Simulation summary

r2SCAN predicts that monoclinic sodium calcium lanthanum oxide NaCa$_2$LaO$_4$ in #10 has a m$_e$* along [101] of 0.50 m₀, an effective electron mass in the b direction of 0.52 m₀ and a m$_e$* along [10−1] of 3.2 m₀.